{"formula": "Fd-3m YRh2(110) on Pnma YFeO3(100)", "xc": "r²SCAN+rVV10 with HSE06 band edges", "remark": "this method failed a lab check: a barrier's change between two metals on one substrate", "electron barrier [eV]": 0.83, "hole barrier [eV]": 2.80}
{"formula": "film of yttrium monosilicide on silicon(111), with F segregated at the interface", "xc": "r²SCAN with HSE06 band edges", "remark": "this method failed its lab check", "electron barrier [eV]": 0.54, "hole barrier [eV]": 0.58}
{"formula": "Pt3Sn(111) coating on tetragonal zirconia-structured hafnium oxide (101)", "xc": "r²SCAN+rVV10 with HSE06 band edges", "electron barrier [eV]": 2.84}
{"formula": "Ge/Si on Si0.5Ge0.5(001)", "xc": "HSE06+SOC", "electron barrier from the first layer into the second [eV]": -0.674, "hole barrier from the first layer into the second [eV]": 0.785, "calculated first layer's gap [eV]": 0.681, "calculated second layer's gap [eV]": 0.793, "observed": "the interface of Si with Ge: conduction band offset 0.26 eV (in size, capacitance-voltage), valence band offset 0.2 eV (Ge's edge is the higher, (111) face, thin Ge overlayer on (111) Si, varies with sample preparation, probably not pseudomorphic, photoemission spectroscopy)"}
{"formula": "Ti5Si3(0001)/Si0.5Ge0.5(111) interface with S substituted for Ge or Si", "case": "1.88 x 10^14 cm^-2", "xc": "HSE", "remark": "another sort of site lies lower; a lone dopant may differ; an idealized interface; the same calculation in r2SCAN failed its lab check", "electron barrier [eV]": 0.57, "hole barrier [eV]": 0.35}
{"formula": "Zn0.75Mg0.25S/ZnS on ZnS(001)", "xc": "HSE06+SOC", "electron barrier from the first layer into the second [eV]": 0.002, "hole barrier from the first layer into the second [eV]": -0.199, "calculated first layer's gap [eV]": 3.586, "calculated second layer's gap [eV]": 3.388}
{"formula": "Ti2CCl2/1L-PdS2", "xc": "r²SCAN+rVV10", "unrelaxed work of separation [J/m²]": 0.260, "spacing [Å]": 3.123, "work function of the contact [eV]": 4.630, "change of vacuum level on adding the sheet [eV]": 0.102}
{"formula": "amorphous Si0.6B0.4O1.8 on monolayer WS2", "xc": "r²SCAN with hybrid band edges", "remark": "a learned potential made the glass; this method failed its lab check", "electron barrier [eV]": 3.089, "hole barrier [eV]": 5.216}
{"formula": "silver(111) on an yttrium phosphate (110) substrate", "xc": "r²SCAN+rVV10", "shortest distance across [Å]": 2.41, "interface dipole [eV]": 0.14}
{"formula": "Na(110) on AlN(10−10) (wurtzite structure)", "xc": "r²SCAN+rVV10", "remark": "this method failed its lab check", "work of separation [J/m²]": 0.97, "work of adhesion (at most twice the metal's surface energy) [J/m²]": 0.53, "contact angle [degrees]": 0}
{"formula": "iron(II,III) oxide (100) contact on sodium yttrium sulfide (10-14)", "xc": "r²SCAN+rVV10 with HSE06 band edges", "remark": "this method failed a lab check: a barrier's change between two metals on one substrate", "electron barrier [eV]": 1.11, "hole barrier [eV]": 2.07}
{"formula": "YOCl bilayer", "xc": "r²SCAN+rVV10", "remark": "this method failed a lab check: normal stiffness", "normal stiffness [GPa/nm]": 42.3}
{"formula": "film of yttrium on Cd2SeTe(110)", "xc": "r²SCAN", "interface energy [J/m²]": -2.26}
{"formula": "In-on-Al or In-on-Ga substitutional defect at the interface of AlN on (0001) GaN", "case": "0.71 x 10^14 cm^-2", "xc": "r²SCAN", "segregation energy (from the interior of GaN) [eV]": -0.20, "segregation energy (from the interior of AlN) [eV]": -0.02, "shift of the band offsets (AlN less GaN) [eV]": -0.04}
{"formula": "film of erbium arsenide on aluminum phosphide (001)", "xc": "r²SCAN with HSE06 band edges", "remark": "this method failed a lab check: a barrier's change between two contacts on one III–V crystal; this method failed a lab check: a barrier's change between two nitrides or other such compounds on Si or Ge; 4f levels left out", "electron barrier [eV]": 0.49, "hole barrier [eV]": 1.77}
{"formula": "osmium(0001) coating on TaN-terminated ditantalum nitride (10−11)", "xc": "r²SCAN+rVV10", "work of separation [J/m²]": 3.59, "work of adhesion (at most twice the metal's surface energy) [J/m²]": 3.59, "contact angle [degrees]": 91, "spacing [Å]": 2.09}
{"formula": "antimony(0001) coating on lanthanum indate (100)", "xc": "r²SCAN+rVV10 with HSE06 band edges", "electron barrier [eV]": 1.40}
{"formula": "indium phosphide/In0.8125Al0.1875As0.125P0.875 heterostructure on InP(001)", "xc": "HSE06+SOC", "electron barrier from the first layer into the second [eV]": 0.194, "hole barrier from the first layer into the second [eV]": -0.005, "calculated first layer's gap [eV]": 1.384, "calculated second layer's gap [eV]": 1.573}
{"formula": "silver cobalt oxide (0001) on a hexagonal boron nitride (0001) substrate", "xc": "r²SCAN+rVV10", "work of separation [J/m²]": 0.54, "shortest distance across [Å]": 2.56, "interface dipole [eV]": 1.42}
{"formula": "LaZn5(10-10) on a cubic cesium lead bromide (100) substrate", "xc": "r²SCAN+rVV10", "shortest distance across [Å]": 2.70, "interface dipole [eV]": -1.05}
{"formula": "Pm-3m HoMg(110) on F-43m BeSe(110)", "xc": "r²SCAN+rVV10", "shortest distance across [Å]": 2.79, "interface dipole [eV]": -0.10}
{"formula": "titanium ditelluride (0001) on an arsenic telluride (001) substrate", "xc": "r²SCAN+rVV10", "remark": "this method failed a lab check: work of separation", "work of separation [J/m²]": 0.27}
{"formula": "CuZn(110) coating on lanthanum scandate (001)", "xc": "r²SCAN+rVV10 with HSE06 band edges", "electron barrier [eV]": 2.43}
{"formula": "Pb on BAs(001)", "xc": "r²SCAN with HSE06 band edges", "remark": "this method failed a lab check: a barrier's change between two contacts on one III–V crystal; this method failed a lab check: a barrier's change between two nitrides or other such compounds on Si or Ge", "electron barrier [eV]": 1.42, "hole barrier [eV]": 0.34}
{"formula": "P63/mmc Lu(10-10) on R-3m RbLaO2(10-14)", "xc": "r²SCAN+rVV10 with HSE06 band edges", "remark": "this method failed a lab check: a barrier's change between two metals on one substrate", "electron barrier [eV]": 0.72, "hole barrier [eV]": 4.03}
{"formula": "PtAl(111) contact on CaO2H2(0001)", "xc": "r²SCAN+rVV10 with HSE06 band edges", "remark": "this method failed a lab check: a barrier's change between two metals on one substrate", "electron barrier [eV]": 2.05, "hole barrier [eV]": 4.09}
{"formula": "indium(101) coating on β-gallia-structured alumina(100)", "xc": "r²SCAN+rVV10", "remark": "this method failed a lab check: a work of adhesion's change between two substrates", "work of separation [J/m²]": 0.38, "work of adhesion (at most twice the metal's surface energy) [J/m²]": 0.38, "contact angle [degrees]": 106, "observed": "In on Al2O3: work of adhesion 0.245 J/m² (liquid metal, at metal's melting point)"}
{"formula": "P21/m MoTe2(001) on F-43m BP(110)", "xc": "r²SCAN+rVV10", "shortest distance across [Å]": 3.50, "interface dipole [eV]": -0.47}
{"formula": "film of YGa6 on O-terminated diamond(001)", "xc": "r²SCAN", "interface energy [J/m²]": -4.43}
{"formula": "amorphous Zr0.8Mg0.2O1.8 on top of gallium nitride", "xc": "r²SCAN", "remark": "a learned potential made the glass", "insulator density [g/cm³]": 4.892, "insulator's optical permittivity": 4.173}
{"formula": "Cmcm LaRh(010) on Pnma Sr2Ge(001)", "xc": "r²SCAN+rVV10", "shortest distance across [Å]": 2.73, "interface dipole [eV]": 0.42}
{"formula": "film of thulium on gallium antimonide (001)", "xc": "r²SCAN with HSE06 band edges", "remark": "this method failed a lab check: a barrier's change between two contacts on one III–V crystal; this method failed a lab check: a barrier's change between two nitrides or other such compounds on Si or Ge; 4f levels left out", "electron barrier [eV]": -0.07, "hole barrier [eV]": 0.61}